With PBEsol, we obtain for Mo$_{24}$Si$_{7}$P (Im$\bar{3}$) a net spin moment of 0.00 μB/atom.

Calculations on BaMgTe$_{2}$ (Pnma) with r2SCAN+rVV10 yield a net spin moment of 0.00 μB/atom.